Simulation summary

When palladium selenite (space group #11) is calculated with r2SCAN + spin-orbit coupling (remark: The undoped crystal's own electrons and holes change the coefficient by 10 μV/K or more up to 10¹⁸ per cm³ at 900 K, and the second set's often at heavier doping and lower temperature too. Those values hang on the gap, and on giving electrons and holes the same relaxation time. r2SCAN usually makes a gap too narrow. HSE06 gives these bands a gap of 2.80 eV), the undoped conductivity over relaxation time (900 K) is 0.0031 ×10¹⁸ per Ω m s.

When electrons in Li4SrP2 (space group R-3m) is calculated with HSE06 + spin-orbit coupling, the Seebeck coefficient at 600 K (doping 1e+18 per cm³) is -613 μV/K, the Seebeck coefficient at 600 K (doping 1e+19 per cm³) is -415 μV/K, the Seebeck coefficient at 600 K (doping 1e+20 per cm³) is -225 μV/K and the Seebeck coefficient at 600 K (doping 1e+21 per cm³) is -81 μV/K.